Calculated properties

* AlFeLa2O6 (#123): DFT-r2SCAN density of states within about 0.2 eV of the Fermi level 0.102 states/eV per atom, spin polarisation near the Fermi level -52.28 %, largest spin moment on one atom 3.978 μB
* SnSi4C3Ge2 (#156): DFT-PBEsol density of states within about 0.2 eV of the Fermi level 0.166 states/eV per atom
* MoTi4N5 (#187): DFT-r2SCAN density of states within about 0.2 eV of the Fermi level 0.713 states/eV per atom
* NiPd2Rh (#25), in the CoPd2Ni lattice: optB88-vdW density of states within about 0.2 eV of the Fermi level 1.698 states/eV per atom, mean Fermi velocity 2.287 10⁵ m/s, spin polarisation near the Fermi level -8.30 %, largest spin moment on one atom 0.542 μB
* BiInAuNi2 (#156): WC density of states within about 0.2 eV of the Fermi level 0.379 states/eV per atom
* Cu2MnGaTe4 (I-4), +1.6% biaxial strain in the (001) plane: DFT-r2SCAN density of states within about 0.2 eV of the Fermi level 0.304 states/eV per atom, spin polarisation near the Fermi level 93.83 %, largest spin moment on one atom 4.077 μB
* BaSb2 (#11), under biaxial strain of +3% in the (001) plane, other dimensions fixed: DFT (LDA) density of states within about 0.2 eV of the Fermi level 0.172 states/eV per atom, energy relative to the unstrained cell 16.59 meV/atom, mean in-plane stress, positive in tension 2.501 GPa
* WC (#194), external pressure of 10 GPa: DFT-PBE density of states within about 0.2 eV of the Fermi level 0.276 states/eV per atom
* cubic OsK2Br6, under uniaxial strain of -2% in the [001] direction: RPBE density of states within about 0.2 eV of the Fermi level 0.527 states/eV per atom, spin polarisation near the Fermi level -98.52 %, largest spin moment on one atom 1.310 μB
* Cu2CaBaSe4 (#123), in the SrCaCu2Se4 lattice: DFT-PBEsol density of states within about 0.2 eV of the Fermi level 0.333 states/eV per atom
* NiPdSi2 (#31), -1% (100) biaxial strain: DFT-PBE density of states within about 0.2 eV of the Fermi level 0.254 states/eV per atom, energy relative to the unstrained cell 1.484 meV/atom, mean in-plane stress, positive in tension -1.719 GPa
* ordered CuTe0.5Se0.5 (#187), -3% (0001) biaxial strain: revPBE density of states within about 0.2 eV of the Fermi level 0.633 states/eV per atom, energy relative to the unstrained cell 8.309 meV/atom, mean in-plane stress, positive in tension -2.030 GPa